the reaction Ir(cyclo[CCHCHCHCH])(C2H4)2* → Ir(C2H4)2* + cyclo[CCHCHCHCH]* on Al/Ir-terminated IrAl(110) was studied in optB88-vdW//rev-vdW-DF2 (remark: this method puts whole depositions too far uphill), where its ΔEr (each adsorbed species calculated separately) equals 0.23 eV.

The reaction AsH2* + H* → AsH* + H2(g) (elimination from an adsorbed fragment; the group's H leaves with the other site's H) at neighbouring atoms of two dimers in one row (Si-AsH2 and Si-H) on hydrogen-passivated (2×1) reconstruction of the silicon (001) surface, outside the reaction site (2.36 nm² cell) was studied in rev-vdW-DF2//r2SCAN+rVV10 (remark: not checked against measurements; the path's product lies well above the lowest), where its ΔEr to the adsorbed product state, prior to desorption equals 1.98 eV.